cubic BAs in F-43m, P on B's site, neutral by HSE06 (remark: rough, as its electronic state depends on the k-points; the force constants are rough) -> spring constant along the P–As axis for each of the 4 nearest As atoms 6.7 eV/Å²